First-principles data

ZnSbO2Cl in P21/m, #11, 121Sb Mössbauer resonance; r2SCAN+rVV10; isomer shift against InSb (Sb) -5.33 mm/s; quadrupole coupling (Sb) 13.66 mm/s; field gradient Vzz (Sb) -31.2 ×10²¹ V/m²; field gradient's asymmetry (Sb) 0.19
K3AcSb2O6 in P-3m1; DFT-r2SCAN; electron mass (in the ab plane) 0.73 m_e; electron mass (along c) 1.5 m_e
YbAl3 in Pm-3m; DFT-r2SCAN; states at Fermi level with spin-orbit coupling 0.72 per eV per atom
Au2SeBr3 in P-1, #2; r2SCAN+rVV10; volume 28.3 Å³ per atom